Calculated properties

According to r²SCAN, for the best-conducting or the mean polarisation, hexagonal Zr3Cu4Si2 (P-62m, no. 189) (remark: above a zero of ε1 at 1.18 eV that is too damped to count) has an energy of the lowest plasmon for the best-conducting or the mean polarisation of 16.36 eV.
According to r²SCAN+rVV10, for the best-conducting or the mean polarisation, trigonal ScHf2Se6 (P-31m, no. 162) has an energy of the lowest plasmon for the best-conducting or the mean polarisation of 1.16 eV.
At the r²SCAN+rVV10, for the best-conducting or the mean polarisation level, orthorhombic HfZrIr (Fmmm, no. 69) (remark: above a zero of ε1 at 0.47 eV that is too damped to count) shows an energy of the lowest plasmon for the best-conducting or the mean polarisation of 10.12 eV.
At the r²SCAN+rVV10, for the best-conducting or the mean polarisation level, Sc3Hg3CN (P3m1) (remark: above a zero of ε1 at 1.28 eV that is too damped to count) shows an energy of the lowest plasmon for the best-conducting or the mean polarisation of 11.34 eV.